crystal & symmetry & case & theory & remark & result \\
\hline
amorphous indium zinc oxide with an atomic In:Zn ratio of 5:1 & - & O atom (bonded to 4 In; 3.02 Å from the defect) at an O vacancy (charge +2; the missing O was bonded to 2 In and 1 Zn; nearest metals Zn at 2.3 Å, In at 2.5 Å, In at 2.9 Å, Zn at 3.2 Å and In at 3.2 Å) & HSE06 on r2SCAN geometries & such values missed their lab check; a learned potential made the glass; the sign means little, as η is near 1 & ¹⁷O QCC (C_Q) -2.09 MHz \\
V_O near the a-Al$_{2}$O$_{3}$/1L-MoS$_{2}$ interface & - & z = 2.1 Å into a-Al$_{2}$O$_{3}$ (z = 0 at interface 1), bonding neighbors: 3 Al & r2SCAN+rVV10 & one site in one model; a nearby site is lower; a lower state of another sort isn't counted; includes a wider rearrangement of the stack; not converged with the cell's size; an unsure charge correction; a lower structure may be missing; the same calculation in HSE06 missed its lab check & E(+2/0) − E$_{v}$, 1L-MoS$_{2}$ 1.58 eV \\
zincblende gallium antimonide & F-43m & Br$_{Sb}$ & DD-RSH-CAM & a further charge may be stable & q$_{max}$ (stable charge states) 2 e; lowest thermodynamically stable charge state 0.00 e \\
amorphous In-Ga-Zn-O (In:Ga:Zn = 2:1:1) & - & In atom (bonded to 6 O; 3.96 Å from the defect) at interstitial H (charge +1; as a hydroxyl; nearest metals Zn at 2.5 Å, In at 2.6 Å, Zn at 2.7 Å, Ga at 2.9 Å and Zn at 2.9 Å) & r²SCAN & such values missed their lab check, which had only other elements; a learned potential made the glass; includes a lasting rearrangement of the glass & ¹¹⁵In quadrupolar coupling constant C_Q 38 MHz; electric field gradient asymmetry parameter 0.85 \\
copper & Fm-3m & sheared along [001] on (110), cell otherwise free to relax & r²SCAN & past the first instability in r2SCAN & strain perpendicular to the slip plane at a shear strain of 17.5% -0.7 % \\
atomic Cl adsorbed on Si-terminated tetragonal WSi2(112) precovered with 4.8 I per nm² & - & 1.24 nm² cell & rev-vdW-DF2 & the surface itself rearranges; the layer rearranges into a higher form than its reference, and a lower one may exist & nearest-neighbour Cl_ads–Si_surf distance 2.09 Å \\
CuAu-I GaAlAs$_{2}$ & - & Ce$_{Ga}$, ordered phase of the alloy & DD-RSH-CAM & not checked against measurements & only stable charge state 0.00 e \\
bixbyite yttria & - & V$_{Y}$–N$_{O}$, charge 0, spin 1, on the Y site with 6 O at a mean 2.28 Å, about C1 symmetry, nucleus: Y with 5 O at 2.16 to 2.29 Å and 1 N at 2.70 Å, 2.7 Å from the atom with the most spin & HSE06 & the isotropic part lacks core polarization & A$_{iso}$(⁸⁹Y) -5.59 MHz; ⁸⁹Y dipolar hyperfine coupling constant T (A∥ = A$_{iso}$ + 2T) -1.16 MHz \\
CHCHCH/Rh(100) & - & - & rev-vdW-DF2 & this method missed its lab check & formation energy referenced to gas-phase CH$_{4}$ and H$_{2}$ 2.18 eV \\
the aqueous cleavage of the Si-N bond of Si(NHSiH3)F2-NHSiH3 (a cluster model of silicon nitride) by two HF & - & 3 further explicit waters, etchant at 1 mol/L, its parts already together, associative path & PBE0-D3(BJ)/SMD//B3LYP-D4 & this method missed its lab check; ωB97M-V's Si-N barriers are far below those from measured etch rates & maximum Gibbs energy rise from the reactants or any minimum to a later transition state at 25 °C 45.7 kJ mol⁻¹; log10 of the pseudo-first-order Eyring rate constant per bond in s⁻¹ at 25 °C and 1 mol/L preassociated etchant 4.8 \\
Cl diffusion along the Σ5 (001) twist grain boundary in bcc Mo & - & - & RPBE & the same calculation in r2SCAN missed its lab check & E$_{a}$ along [310], with any defect formation energy included 1.30 eV; E$_{a}$ along [-130], with any defect formation energy included 1.30 eV; minimum activation energy over directions, referenced to bulk diffusion -1.70 eV; difference between grain-boundary and bulk activation energies plus segregation energy (lowest-barrier direction) -3.49 eV \\
Si dangling bond (backed by two Si and one O) with added O near the interface of SiO2 on Si0.75Ge0.25(001) strained to Si & - & Si$_{0.75}$Ge$_{0.25}$ side of interface 2, d = 0.8 Å & r²SCAN & one site in one model; the site was built around H, so may be tight; a lower structure may be missing; the passivant also bonds to other atoms; not checked against measurements & defect passivation energy with a reservoir of O$_{2}$ molecules and a mid-gap Fermi level in Si$_{0.75}$Ge$_{0.25}$ (negative for an exothermic reaction) -3.66 eV; passivation reaction energy (negative if exothermic) from H2O, releasing H2 (Fermi level at mid-gap of Si0.75Ge0.25) -1.18 eV \\